adsorbed CO on silicon-terminated MoSi2(10-11) (hexagonal polymorph) by rev-vdW-DF2 (remark: this method missed its lab check on binding energies) → free energy of adsorption with harmonic vibrational contributions at 200 °C and 10 Pa -0.23 eV, free energy of adsorption with harmonic vibrational contributions at 300 °C and 10 Pa 0.01 eV, free energy of adsorption with harmonic vibrational contributions at 400 °C and 10 Pa 0.24 eV
gas-phase dissociative electron attachment e⁻ + SiMe2(SiMe3) → SiMe(SiMe3)⁻ + CH3 by B2GP-PLYP-D3(BJ)//ωB97X-D3(BJ) (remark: not checked against measurements) → thermodynamic energy threshold E_thr at 0 K 1.82 eV
*BH2Cl → *BHCl + *H over Ru(0001) by harmonic transition-state theory on RPBE//rev-vdW-DF2 → lg(k_fwd/s⁻¹) at 200 °C 12.1, lg(k_fwd/s⁻¹) at 300 °C 12.4, lg(k_fwd/s⁻¹) at 400 °C 12.6, log10 of the backward rate constant in site⁻¹ s⁻¹ at 300 °C and unit coverages 11.8, log10 of the probability of reaction per surface impingement from the gas at 300 °C 0.0
tantalum [Im-3m, cubic], Au substituting for Ta at the (112) coherent twin boundary, laterally displaced from the ideal structure by DFT (r2SCAN) (remark: not checked against measurements) → E_seg at the site nearest the fault plane, negative for binding 0.042 eV